DFT results

[an optimally tuned hybrid with spin-orbit coupling] olivine-type lithium lutetium silicate: calculated bandgap energy = 8.24 eV
[HSE] Na₅Ag₂Cl₇ in I4/mmm, tetragonal: calculated bandgap energy = 3.33 eV
[PBE+U] SrCoF₆ in R3̄m, rhombohedral: calculated bandgap energy = 1.58 eV
[HSE] Sillén-type BaBiO₂Br: calculated bandgap energy = 4.25 eV
[r²SCAN+rVV10] CsBaSb in F4̄3m, cubic: calculated bandgap energy = 1.19 eV
[HSE] bismuth triiodide in P3̄1m, trigonal: calculated bandgap energy = 2.88 eV [measured: BiI3 (R-3): band gap 1.7 eV (direct)]
[GGA-PBE] OsGaAl₂ in P4₂/mnm, tetragonal: calculated bandgap energy = 0.55 eV
[GGA-PBE] SbB3O6 in C2: calculated bandgap energy = 4.57 eV
[HSE] TlLuF4 in Cmcm: calculated bandgap energy = 5.79 eV
[r²SCAN] RaBaTi2Se6 in Pmc21: calculated bandgap energy = 0.22 eV
[r²SCAN+U] iron tetrapolyvanadate in P2₁/c, monoclinic: calculated bandgap energy = 2.61 eV
[HSE] SmCl₂F in C2/c, monoclinic (remark: 4f levels left out): calculated bandgap energy = 6.28 eV